Calculated properties

PtSSe (Se-Pt-S from the bottom) on SnS<sub>2</sub> bilayer in AbC BcA stacking, stacking notation starts at the bottom, capitals mark anions, common in-plane lattice imposed on the layers by rev-vdW-DF2 (remark: not checked against measurements) -> valence band maximum relative to the vacuum above -6.540 eV, conduction band minimum relative to the vacuum above -6.085 eV